Calculated properties

* bare monoclinic-phase ZrO$_{2}$ (-111) substrate, surface Zr atom (bonded to 6 O, and to N of the adsorbate; 0.9 Å below the adsorbate-free surface's top heavy atom; one of 2 alike) beside intact adsorbed Sn(NMe2)4, adsorbate coverage of 0.75 per nm²: PBEsol ΔSCF on r2SCAN+rVV10 geometries (remark: its lab check passed, but had no case like this; less sure, as electrons probably drifted into a level that the hole pulls down; less sure for a transition metal in a compound) Zr 3d5/2 BE shift from the substrate signal -0.29 eV